DFT results

A sheet of Bi3SbSe3Te3 [Cm] (2 layers) was studied in DFT-HSE06, where its calculated VBM–CBM gap equals 0.9 eV.